{"formula": "rutile O₂Ti", "sg": "P4₂/mnm", "case": "substitutional Cu impurity at the Ti site, charge 0, spin 3/2, about C1 symmetry, nucleus: O with 3 Ti at 1.93 to 2.03 Å, 4.58 Å from the atom with the most spin, mean of 2 alike", "xc": "r²SCAN on HSE06 geometries", "remark": "a lower, rearranged state exists", "nuclear quadrupole coupling constant of ¹⁷O [MHz]": 1.32, "net unpaired spin inside the atomic Voronoi polyhedron [electrons]": 0.031}
{"formula": "HfO2", "sg": "Pca21", "case": "C on O's site next to a vacancy of O, charge -1, spin 1/2, on the O site with 3 Hf at a mean 2.10 Å and the O site with 4 Hf at a mean 2.18 Å, about C1 symmetry, nucleus: O with 3 Hf at 2.06 to 2.16 Å, 2.09 Å from the atom with the most spin", "xc": "r²SCAN on HSE06 geometries", "remark": "this charge is never the stable one; the electron may be partly the host's own", "nuclear quadrupole coupling constant of ¹⁷O [MHz]": 1.16, "net unpaired spin inside the atomic Voronoi polyhedron [electrons]": 0.042}
{"formula": "alpha-quartz SiO2", "sg": "P3221", "case": "Ge on Si's site next to interstitial F, charge 0, spin 1/2, about C1 symmetry, nucleus: O with 2 Si at 1.61 Å, 2.75 Å from the atom with the most spin", "xc": "r²SCAN on HSE06 geometries", "remark": "HSE06, which gave the structure, may spread the hole too far", "nuclear quadrupole coupling constant of ¹⁷O [MHz]": -5.30, "net unpaired spin inside the atomic Voronoi polyhedron [electrons]": 0.018}
{"formula": "alpha-Al₂O₃", "case": "pair made of interstitial O and interstitial O, charge +1, spin 1/2, about C1 symmetry, nucleus: O with 1 O at 1.39 Å and 2 Al at 1.80 to 1.83 Å, part of the defect, 2.14 Å from the atom with the most spin", "xc": "r²SCAN on HSE06 geometries", "nuclear quadrupole coupling constant of ¹⁷O [MHz]": -16.9, "net unpaired spin inside the atomic Voronoi polyhedron [electrons]": 0.068}
{"formula": "InGaZnO4", "sg": "P2/m", "case": "Pt on Ga's site, Ga and Zn ordered in rows, charge 0, spin 1/2, about Cs symmetry, nucleus: O with 2 Zn at 1.97 Å, 1 Ga at 2.02 Å and 1 Pt at 2.18 Å, 2.18 Å from the atom with the most spin", "xc": "r²SCAN on HSE06 geometries", "nuclear quadrupole coupling constant of ¹⁷O [MHz]": -4.39, "net unpaired spin inside the atomic Voronoi polyhedron [electrons]": 0.233}